First-principles data

Task: estimate the LDA result for rhombohedral Pt2NaSe3 (R-3m, rhombohedral).
Answer: conduction-band effective mass 0.24 mₑ

Q: What does optB88-vdW give for monoclinic ordered In0.25Ga0.25Al0.5Sb0.5As0.5 (Cm, monoclinic) (remark: doubtful: the gap is so narrow that the bands may be inverted)?
A: The conduction-band effective mass is 0.04 mₑ.

Task: estimate the PBEsol result for monoclinic Li3Fr2Cl5 (C2/m, monoclinic).
Answer: conduction-band effective mass 0.38 mₑ

Q: What does HLE17 give for GePb2Te3 (P-3m1) (remark: doubtful)?
A: The conduction-band effective mass is 0.16 mₑ.

Task: estimate the mTASK result for GeSiS4 (I-4).
Answer: conduction-band effective mass 0.97 mₑ

Q: What does PBEsol give for orthorhombic MgK2Te2 (Ibam, orthorhombic)?
A: The conduction-band effective mass is 0.23 mₑ.

Task: estimate the PBEsol result for monoclinic Mg3Sr2AsP7 (Cm, monoclinic).
Answer: conduction-band effective mass 0.40 mₑ

Q: What does AM05 give for Pb4CdS3Se2 (R3m) (remark: doubtful)?
A: The conduction-band effective mass is 0.15 mₑ.